the reaction HCOOH* → COOH* + H* on Ir(111) precovered with 7.8 Cl per nm² (1.03 nm² cell) was studied in r²SCAN+rVV10//rev-vdW-DF2 (remark: the same calculation in rev-vdW-DF2 missed its lab check on clean surfaces' barriers; the layer rearranges into a higher form than its reference, and a lower one may exist; the search may have missed a lower arrangement of the layer), where its activation barrier from the adsorbed reactant equals 0.48 eV, its reverse activation barrier from the separately adsorbed products equals 0.92 eV and its energy of the transition state relative to the gas-phase reactant equals 0.13 eV.

Within rev-vdW-DF2, I transfer from adsorbed SiFI3 to the Mo/Si-terminated tetragonal MoSi2(110) surface to give SiFI2* and I* (remark: this method missed its lab check; it probably has a faster way to split) is found to have an activation barrier from the adsorbed reactant of 0.25 eV and an energy of the transition state relative to the gas-phase reactant of -2.88 eV.

Within RPBE//rev-vdW-DF2, Al(CH3)3* → Al(CH3)2* + CH3* on the (110) face of RhAl, Al/Rh-terminated, with 5.9 Cl nm⁻² preadsorbed (1.01 nm² cell) (remark: the layer rearranges into a higher form than its reference, and a lower one may exist; the reactant is unbound in this method, so this means little) is found to have an activation barrier from the adsorbed reactant of 0.06 eV.

Within rev-vdW-DF2, N2* → 2 N* on Rh(100) (remark: this method missed its lab check) is found to have an activation barrier from the adsorbed reactant of 1.37 eV and an energy of the transition state relative to the gas-phase reactant of 0.63 eV.

Mo(CH2CHCH2)4* → Mo(CH2CHCH2)3* + CH2CHCH2* on NH-precovered Mo(110) (9.1 NH/nm²) (1.75 nm² cell) was studied in RPBE//rev-vdW-DF2 (remark: the layer rearranges into a higher form than its reference, and a lower one may exist; the layer has a lower arrangement that the search missed; the reactant is unbound in this method, so this means little), where its activation barrier from the adsorbed reactant equals 0.74 eV.

dissociation of adsorbed cyclo[CH2CH2CH2CHCH] into cyclo[CH2CH2CHCHCH]* and H* on Si/Ti-terminated Ti5Si3(0001) was studied in RPBE//rev-vdW-DF2 (remark: the program warned about an electronic state), where its activation barrier from the adsorbed reactant equals 0.91 eV and its energy of the transition state relative to the gas-phase reactant equals 0.22 eV.

Within optB88-vdW//rev-vdW-DF2, the formation of Mo(PF3)4* and PF3* from Mo(PF3)5* on the Mo/N-terminated (001) facet of β-phase Mo2N (remark: the same calculation in rev-vdW-DF2 missed its lab check; the path may rise further; a lower path, on which other bonds change too, may exist; only an estimate, as no saddle converged) is found to have an activation barrier from the adsorbed reactant of 0.60 eV.

the surface step Si3H8* → SiH3SiH2* + SiH3* on Si-terminated C54-TiSi2(111) with a preadsorbed C6H6 coverage of 1.7 nm⁻² (1.82 nm² cell) was studied in rev-vdW-DF2 (remark: this method missed its lab check on clean surfaces' barriers; a pose with a barely broken bond is lower; an adsorbed state may be short-lived; it may split as it lands), where its activation barrier from the adsorbed reactant equals 0.59 eV.

Within r²SCAN+rVV10//rev-vdW-DF2, SiH3CH3* → SiH2CH3* + H* over Si-terminated Mo3Si(110) in the presence of 3.0 CO per nm² (1.35 nm² cell) (remark: the same calculation in rev-vdW-DF2 missed its lab check on clean surfaces' barriers) is found to have an activation barrier from the adsorbed reactant of 0.12 eV, a reverse activation barrier from the separately adsorbed products of 0.27 eV, an energy of the transition state relative to the gas-phase reactant of -1.39 eV and an energy of the transition state less that on the clean surface, both relative to the gas of -0.11 eV.

the reaction Mo((CH3)3CN)2(N(CH3)2)2* → Mo((CH3)3CN)(N(CH3)2)2* + (CH3)3CN* on Si-terminated Mo5Si3(110) was studied in RPBE//rev-vdW-DF2 (remark: the reactant is unbound in this method, so this means little), where its activation barrier from the adsorbed reactant equals 2.28 eV.

the reaction Al(C2H5)2(Cp)* → Al(C2H5)(Cp)* + C2H5* on Al-terminated RuAl(100) was studied in rev-vdW-DF2 (remark: this method missed its lab check; an adsorbate's ring lies on the surface, and has nearly left its metal), where its activation barrier from the adsorbed reactant equals 0.79 eV.

the reaction Hf(N(CH3)2)2(NH2)(Cp)* → Hf(N(CH3)2)2Cp(NH)* + H* on Hf/N-terminated HfN(100) was studied in RPBE//rev-vdW-DF2 (remark: the barrier may be too low, as DFT didn't follow the whole path), where its activation barrier from the adsorbed reactant equals 0.82 eV.

the reaction Ta((CH3)3CN)* → Ta* + (CH3)3CN* on Al-terminated Al3Ta(110) precovered with 17.2 Al per nm² (1.4 nm² cell) was studied in rev-vdW-DF2 (remark: this method missed its lab check on clean surfaces' barriers; the surface itself rearranges; the layer rearranges into a higher form than its reference, and a lower one may exist; an adsorbed state may be short-lived; the barrier may be far too high, as the path may not begin at the reactant's lowest pose; a lower path, on which other bonds change too, may exist; only an estimate, as no saddle converged), where its activation barrier from the adsorbed reactant equals 2.54 eV.

(CH3)2NNH2* → CH3N(CH2)NH2* + H* on Ru(0001) precovered with 9.8 CO/nm² (1.02 nm² cell) was studied in r²SCAN+rVV10//rev-vdW-DF2 (remark: the same calculation in rev-vdW-DF2 missed its lab check on clean surfaces' barriers; the layer rearranges into a higher form than its reference, and a lower one may exist), where its activation barrier from the adsorbed reactant equals 0.69 eV and its energy of the transition state less that on the clean surface, both relative to the gas equals 0.44 eV.

the reaction Al(EtCp)(CH3)* → Al(CH3)* + (EtCp)* on Al-terminated NiAl(100) was studied in r²SCAN+rVV10//rev-vdW-DF2 (remark: the same calculation in rev-vdW-DF2 missed its lab check; an adsorbate's ring lies on the surface, and has nearly left its metal), where its activation barrier from the adsorbed reactant equals 0.36 eV.

Within r²SCAN+rVV10//rev-vdW-DF2, AlF2* dissociation to AlF* + F* on the (110) face of Al-terminated D0₂₃ (ZrAl3-type) ZrAl3 (remark: the same calculation in rev-vdW-DF2 missed its lab check) is found to have an activation barrier from the adsorbed reactant of 0.66 eV.

Within optB88-vdW//rev-vdW-DF2, the reaction AlCpI* → Al(Cp)* + I* on Al/Cu-terminated θ-CuAl2(101) (remark: the same calculation in rev-vdW-DF2 missed its lab check) is found to have an activation barrier from the adsorbed reactant of 0.18 eV.

Within RPBE//rev-vdW-DF2, the reaction Si(CH3)3(N(C(CH3)(NCH(CH3)2))(CH(CH3)2))* → Si(CH3)2(N(C(CH3)(NCH(CH3)2))(CH(CH3)2))* + CH3* on Co(0001) (remark: the reactant is unbound in this method, so this means little) is found to have an activation barrier from the adsorbed reactant of 3.11 eV.

SiH2I2* → SiHI2* + H* over Si-terminated CoSi2(111) in the presence of 3.6 CO per nm² (1.12 nm² cell) was studied in rev-vdW-DF2 (remark: this method missed its lab check on clean surfaces' barriers), where its activation barrier from the adsorbed reactant equals 0.66 eV, its reverse activation barrier from the separately adsorbed products equals 1.28 eV and its energy of the transition state relative to the gas-phase reactant equals 0.07 eV.

the surface step Al(CH3)3* → Al(CH3)2* + CH3* on aluminum/copper-terminated η2-CuAl(001), cell axes b < c < a was studied in RPBE//rev-vdW-DF2, where its activation barrier from the adsorbed reactant equals 0.04 eV and its energy of the transition state relative to the gas-phase reactant equals -0.33 eV.

Within RPBE//rev-vdW-DF2, Si2Cl6(ads) → SiCl2SiCl3(ads) + Cl(ads) over EtCp-precovered (1.9 per nm²) Ni/Si-terminated NiSi(111) (1.54 nm² cell) (remark: the barrier may be too low, as DFT didn't follow the whole path; the reactant is unbound in this method, so this means little) is found to have an activation barrier from the adsorbed reactant of 0.82 eV.

Within rev-vdW-DF2, AlH2(dmap)* dissociation to AlH2* + dmap* on Ni(111) (dmap: 1-dimethylamino-2-propoxide) (remark: this method missed its lab check; only an estimate, as no saddle converged; a reactant or product has no intact minimum; further bonds break past the saddle) is found to have an activation barrier from the adsorbed reactant of 1.62 eV and an energy of the transition state relative to the gas-phase reactant of -0.76 eV.

the reaction OH* → H* + O* on Ru/Si-terminated CsCl-type RuSi(110) precovered with 12.3 Si per nm² (0.97 nm² cell) was studied in rev-vdW-DF2 (remark: this method missed its lab check on clean surfaces' barriers), where its activation barrier from the adsorbed reactant equals 0.68 eV, its reverse activation barrier from the separately adsorbed products equals 1.85 eV and its energy of the transition state less that on the clean surface, both relative to the gas equals -1.01 eV.

Within r²SCAN+rVV10//rev-vdW-DF2, the reaction Ni(tmeda)Cl* → NiCl* + tmeda* on Al-terminated Ni2Al3(10-11) (tmeda: tetramethylethylenediamine) (remark: the same calculation in rev-vdW-DF2 missed its lab check; the saddle is mainly another motion than the bond's breaking) is found to have an activation barrier from the adsorbed reactant of 0.73 eV.

the reaction Sc(N(CH3)2)3* → Sc(N(CH3)2)2* + N(CH3)2* on Al/Sc-terminated Al3Sc(111) precovered with 3.4 CH3CH(CH2)CH3 per nm² (2.03 nm² cell) was studied in RPBE//rev-vdW-DF2 (remark: the saddle has no imaginary mode on a rigid slab; the reactant is unbound in this method, so this means little), where its activation barrier from the adsorbed reactant equals 4.11 eV.